Computed values

Task: estimate the SG4 result for Cu3SbTeSe3 in Cm.
Answer: calculated energy gap 0.00 eV

Q: What does DFT (r2SCAN) give for the HfCoGe(100) surface in Pnma (6.4 Å slab)?
A: The WF is 4.65 eV.